Simulation summary

Hf3MoN (#221) by DFT-PBEsol -> frequency of the lowest Γ-point optical mode (negative values denote imaginary frequencies) 111.3 cm-1
MoPtAl2 (#123), (001) plane strained biaxially by -2% by DFT-PBEsol -> frequency of the lowest Γ-point optical mode (negative values denote imaginary frequencies) 114.4 cm-1